Simulation summary

Task: estimate the HSE06 ΔSCF result for an In atom (bonded to 5 O at 2.01 to 2.19 Å; 2.0 Å from the defect's centre; 1.9 Å into the amorphous InGaZn4O7 from the interface) at an O vacancy with added 2 H (charge +4; 1.0 Å into the amorphous InGaZn4O7 from the interface) in a stack of amorphous HfO₂ film on amorphous InGaZn₄O₇ (remark: atoms' shifts narrowly missed their lab check; one small model of the interface; includes a wider rearrangement of the stack; the passivant doesn't stay bonded at the defect).
Answer: In 3d chemical shift relative to the same atom in the absence of the defect 1.23 eV